Calculated properties

formula; symmetry; case; theory; remark; net spin moment of the cell [μB]; largest spin moment on one atom [μB]
SiGe; P3m1, No. 156; In at the Si position (site 2 of 4), 1 out of 16; PBE0; doubtful; 0.000; 0.000